Calculated properties

crystal, space group, system, method, remark, result
orthorhombic ZnCo2Hf2, Immm, -, mBEEF, -, DOS within ~0.2 eV of EF 0.816 states/eV per atom
(100) monoclinic AlCa2F8 surface, C2/m, d_slab = 8.8 Å, HISS, -, DOS within ~0.2 eV of EF 0.451 states/eV per atom
(10-10) hexagonal Ga3Zn6Sr2 surface, P-62m, d_slab = 20.0 Å, r2SCAN, -, DOS within ~0.2 eV of EF 0.378 states/eV per atom
(100) tetragonal Pt3Rh surface, I4/mmm, d_slab = 9.7 Å, HSE06, -, DOS within ~0.2 eV of EF 1.127 states/eV per atom
(11-20) trigonal AlCoRhRu surface, P3m1, d_slab = 8.2 Å, HSE06, -, DOS within ~0.2 eV of EF 0.327 states/eV per atom; spin polarization P close to the Fermi level -7.52 %; highest spin moment of any atom 2.385 μ_B
(11-20) hexagonal ZrSc2O surface, P6_3/mmc, d_slab = 4.7 Å, HSE06, -, DOS within ~0.2 eV of EF 0.922 states/eV per atom
(001) orthorhombic Ni4Nb surface, Imma, d_slab = 18.3 Å, r2SCAN, -, DOS within ~0.2 eV of EF 0.650 states/eV per atom
(110) tetragonal NiRh8 surface, I4/mmm, d_slab = 22.5 Å, r2SCAN, -, DOS within ~0.2 eV of EF 1.584 states/eV per atom
Hf2TiNi2, Immm, "(001) surface, 12.6 Å film", vdW-DF3-opt2, -, DOS within ~0.2 eV of EF 1.288 states/eV per atom
CuPd3, -, "(0001)-cut slab, with a thickness of about 9 Å", r2SCAN, -, DOS within ~0.2 eV of EF 1.132 states/eV per atom
(110) tetragonal Cu2Ag3 surface, I4/mmm, d_slab = 4.0 Å, HSE06, doubtful, DOS within ~0.2 eV of EF 0.216 states/eV per atom
(010) orthorhombic CoVGe surface, Pnma, d_slab = 7.3 Å, r2SCAN+rVV10, -, DOS within ~0.2 eV of EF 0.886 states/eV per atom
monoclinic Mo2TaSi6, C2/m, -, r2SCAN+rVV10, -, DOS within ~0.2 eV of EF 0.282 states/eV per atom
(010) monoclinic Bi3SbTe2 surface, C2/c, d_slab = 20.9 Å, HSE06, -, DOS within ~0.2 eV of EF 0.444 states/eV per atom
(001) orthorhombic NiNbSi surface, Pnma, d_slab = 10.5 Å, SG4, -, DOS within ~0.2 eV of EF 0.804 states/eV per atom
hexagonal MoNbSi, P-62m, -, PBEsol, -, DOS within ~0.2 eV of EF 0.400 states/eV per atom; arithmetic mean of the Voigt and Reuss shear moduli 120.2 GPa; isotropic Young's modulus in the Voigt–Reuss–Hill (VRH) scheme 307.5 GPa; elastic constant C11 389.8 GPa; elastic constant C12 161.8 GPa; elastic constant C13 164.8 GPa
tetragonal Ga2AgLa2, P4/mbm, -, PBEsol, -, DOS within ~0.2 eV of EF 0.932 states/eV per atom
Ta2Co3Au2, R-3m, -, LDA, -, DOS within ~0.2 eV of EF 0.813 states/eV per atom
(100) tetragonal InScSr surface, P4/nmm, d_slab = 7.4 Å, LDA, -, DOS within ~0.2 eV of EF 1.043 states/eV per atom
TiTaNbRu3, P4mm, "(110) surface, 8.6 Å film", TASK, doubtful, DOS within ~0.2 eV of EF 0.774 states/eV per atom
TiV2Mo, F-43m, -, LDA, -, DOS within ~0.2 eV of EF 1.812 states/eV per atom; average band velocity magnitude at EF 3.552 10⁵ m/s
Ga8Pd6Mg, -, "(10-11)-cut slab, around 12 Å in thickness, indices relative to the ordered structure's axes, outermost Ga exchanged for Sn", mBEEF, -, DOS within ~0.2 eV of EF 0.330 states/eV per atom
(001) orthorhombic ordered Hf0.5Ti0.5WO4 surface, Immm, d_slab = 6.9 Å, PBEsol, -, DOS within ~0.2 eV of EF 0.381 states/eV per atom
WFr2Br6, -, "(111)-cut slab, ≈12-Å-thick layer, indices in the ordered crystal's lattice basis", PBEsol, -, DOS within ~0.2 eV of EF 1.362 states/eV per atom